First-principles data

When a CuInP2S6-type monolayer of AgAlP2S6 (relaxed from a polar start, dipole pointing up) is calculated with r²SCAN+rVV10 (remark: not checked against measurements; it has no polar well), the thickness between its outer atomic planes is 3.24 Å and the electrostatic potential step (vacuum above minus below) is 0.002 V.